The point defect V<sub>S</sub><sup>0</sup> (site 1 of 3) in SSb<sub>2</sub>SeTe [#1] (simulation box of 30 atoms) was studied in rVV10 (remark: doubtful: it relaxed to a cell whose proportions differ from the given one's by over 8%), where its density of states within about 0.4 eV of the Fermi level equals 0.218 states/eV per atom.
The (101) surface of TiNiCu2 [P4/nmm] (8.8 Å film) was studied in HSE06, where its work function equals 4.5 eV.
The point defect P<sub>Te</sub> in Pb<sub>4</sub>Se<sub>3</sub>Te [#123] (1 of 4 replaced) was studied in optB88-vdW, where its calculated gap between filled and empty levels equals 0.000 eV.
Within r²SCAN, AlCoRh<sub>2</sub>(110) surface [#225] (thickness t = 8.3 Å) (remark: doubtful) is found to have a spin polarisation near the Fermi level of -63.49 %.
AgAlCu<sub>2</sub>(100) surface [#59] (thickness t = 6.4 Å) was studied in HSEsol (remark: doubtful), where its density of states within about 0.2 eV of the Fermi level equals 0.348 states/eV per atom.
Within LDA, a neutral In vacancy (next to 4 P) in In3Ga4P3As4 [R3m] (42-atom cell) (remark: doubtful: the moment doesn't fit the electron count, so bands are partly filled on this k-mesh) is found to have a calculated gap between filled and empty levels of 0.000 eV.
Within PET-OMat-S (machine-learned potential), Al<sub>2</sub>Cu<sub>2</sub>Se<sub>3</sub>Te [#5] is found to have a bulk modulus of 59 GPa.
Within WC, ZnPbSi [F-43m] is found to have an energy of mixing from Zn2Si and Pb2Si in the Fm-3m structure of 161.8 meV/atom.
A neutral Ga vacancy in Ga2S2Se [I41md] (40-atom cell, from the pure elements) was studied in PBEsol, where its defect formation energy equals 3.3 eV.
Within r²SCAN, the point defect S<sub>Te</sub><sup>0</sup> (site 3 of 5) in Cd<sub>5</sub>MgSTe<sub>5</sub> [#156] (simulation box of 36 atoms) is found to have a mean outward shift of the defect site's first shell of neighbours of -0.227 Å and a largest shift of a host atom of 0.262 Å.
Within r²SCAN, Pb substituting for In (site 2 of 3) in In3Al3P5As [P1] (1 in 6) is found to have a substitution energy of 1.7 eV.
Ga<sub>7</sub>InSe<sub>7</sub>Te [#1] was studied in r2SCAN+D3(BJ), where its calculated widest gap near the Fermi level equals 1.058 eV and its calculated gap between filled and empty levels equals 1.058 eV.